Calculations on Sr2GeTe2Se2 in P21/m with HSE06 hybrid DFT yield a computed minimum direct band gap of 1.26 eV.